Within rev-vdW-DF2, ScPS4 (scandium thiophosphate) (P-1) ((001) in-plane biaxial strain of -1.5%) is found to have a CBM effective mass of 0.92 m_e.